{"formula": "Ti3MoRe", "sg": "R3m", "xc": "r²SCAN", "maximum local magnetic moment [μ_B]": 0.23, "μ0M [T]": 0.07, "magnitude of the spin polarization at the Fermi level [%]": 5, "min(E_non-FM) − EFM [meV per magnetic atom]": 2}
{"formula": "Li2FeIO6", "sg": "R-3", "xc": "r2SCAN+U", "maximum local magnetic moment [μ_B]": 4.02, "μ0M [T]": 0.00, "min(E_non-FM) − EFM [meV per magnetic atom]": -27}
{"formula": "Sr4Al4Si4H3", "sg": "P3m1", "xc": "r²SCAN", "maximum local magnetic moment [μ_B]": 0.06, "μ0M [T]": 0.04, "magnitude of the spin polarization at the Fermi level [%]": 18}
{"formula": "lithium zirconium chloride LiZrCl3", "sg": "P-6", "xc": "r2SCAN+D4", "maximum local magnetic moment [μ_B]": 0.51, "μ0M [T]": 0.00, "min(E_non-FM) − EFM [meV per magnetic atom]": -7}